First-principles data

r²SCAN gives Tm₄B₃C₄ [P1̄] a ⟨ε2^inter⟩ (λ = 800–2500 nm) of 8.0, a spectrally averaged (700–1350 nm) volume-normalised absorption of a small nanosphere in water of 12.5 μm² per μm³ and a spectrally averaged (400–700 nm) volume-normalised absorption of a small nanosphere in water of 14.4 μm² per μm³.
r²SCAN+rVV10 predicts that BaHgSn [P63/mmc] has a bulk modulus B0 of 39 GPa.